Calculated properties

PET-MAD-S 1.6 (machine-learned potential) predicts that Ca2Rh3Zn [R-3m] (remark: without LO-TO splitting) has a maximum zone-center phonon frequency (no LO-TO splitting) of 258 cm⁻¹.